First-principles data

Crystal & Space group & Case & Theory & Remark & Result \\
\hline
Nb3Mo3RuRh & Pmm2 & - & rev-vdW-DF2 & - & density of states within about 0.2 eV of the Fermi level 1.033 states/eV per atom \\
trigonal HfTi2S3Se3 & P3m1, #156 & - & PBEsol+SOC & - & density of states within about 0.2 eV of the Fermi level 0.224 states/eV per atom \\
Au3Ag2 & I4/mmm & - & GGA-PBEsol & doubtful & density of states within about 0.2 eV of the Fermi level 0.235 states/eV per atom \\
Zr2AlC MAX phase & P63/mmc, #194 & - & GGA-PBEsol & - & density of states within about 0.2 eV of the Fermi level 0.333 states/eV per atom \\
Mo6PtAg & Pm-3 & - & WC & - & density of states within about 0.2 eV of the Fermi level 0.822 states/eV per atom \\
delafossite PdCoO2 & - & +1.6% isotropic strain within the (10-10) plane & OFR2 & - & density of states within about 0.2 eV of the Fermi level 0.173 states/eV per atom; mean Fermi velocity 4.977 10⁵ m/s \\
orthorhombic TaRuIrAl & Pmmm, #47 & - & HSE & - & density of states within about 0.2 eV of the Fermi level 0.286 states/eV per atom; mean Fermi velocity 7.787 10⁵ m/s \\
orthorhombic Ti3Mo5 & Fmmm, #69 & - & r²SCAN & - & density of states within about 0.2 eV of the Fermi level 1.068 states/eV per atom \\
tetragonal LaYP2 & P4/mmm, #123 & - & WC & - & density of states within about 0.2 eV of the Fermi level 0.110 states/eV per atom \\
trigonal WTi3N4 & P3m1, #156 & - & GGA-PBEsol & - & density of states within about 0.2 eV of the Fermi level 0.661 states/eV per atom; shear modulus (Hill average) 33.26 GPa; Young's modulus (Hill average) 95.19 GPa; elastic constant C11 280.4 GPa; elastic constant C12 181.3 GPa; elastic constant C13 201.3 GPa \\
tetragonal BaCaAlAu2 & I-4m2, #119 & fixed BaCaMgAu2 cell & MS2 & - & density of states within about 0.2 eV of the Fermi level 0.605 states/eV per atom \\
AgCu2Bi & Pmmn & on the lattice of InCu2Bi & HSE & - & density of states within about 0.2 eV of the Fermi level 0.376 states/eV per atom \\
tetragonal Pd3Zn & I4/mmm, #139 & - & r²SCAN & - & density of states within about 0.2 eV of the Fermi level 0.719 states/eV per atom; mean Fermi velocity 2.926 10⁵ m/s \\
tetragonal cobalt diantimonide & I4/mcm, #140 & - & SCAN & - & density of states within about 0.2 eV of the Fermi level 0.841 states/eV per atom \\
tetragonal SrCa2LaNi & P4/mmm, #123 & - & vdW-DF-cx & - & density of states within about 0.2 eV of the Fermi level 0.760 states/eV per atom \\
rhombohedral Hf3Al2B4 & R32, #155 & - & GGA-PBEsol & - & density of states within about 0.2 eV of the Fermi level 0.129 states/eV per atom \\
ZrGeSb & P4/nmm & - & GGA-PBEsol & - & density of states within about 0.2 eV of the Fermi level 0.331 states/eV per atom \\
LaGeAl & P-6m2 & - & WC & - & density of states within about 0.2 eV of the Fermi level 0.214 states/eV per atom; mean Fermi velocity 3.728 10⁵ m/s \\
orthorhombic Y2NiSi & Amm2, #38 & fixed Y2IrSi cell & GGA-PBEsol & - & density of states within about 0.2 eV of the Fermi level 0.985 states/eV per atom; mean Fermi velocity 2.183 10⁵ m/s \\
ZnNbPt2 & P4/mmm & on the lattice of MgNbPt2 & HSE & - & density of states within about 0.2 eV of the Fermi level 0.266 states/eV per atom \\
Ge2Si & Fm-3m & - & r²SCAN+rVV10 & - & density of states within about 0.2 eV of the Fermi level 0.462 states/eV per atom; mean Fermi velocity 12.77 10⁵ m/s \\
HfNbMo2 & P4/mmm & - & HSE & - & density of states within about 0.2 eV of the Fermi level 0.905 states/eV per atom; mean Fermi velocity 5.319 10⁵ m/s \\
orthorhombic Ti2TaMo3 & Cmmm, #65 & - & LDA & - & density of states within about 0.2 eV of the Fermi level 1.384 states/eV per atom \\
monoclinic Ba2LaZrO6 & C2/m, #12 & ε = -2.4% along [010], all other strain components zero & r²SCAN & - & density of states within about 0.2 eV of the Fermi level 0.963 states/eV per atom; energy relative to the unstrained cell 5.015 meV/atom; uniaxial stress, positive in tension -4.261 GPa \\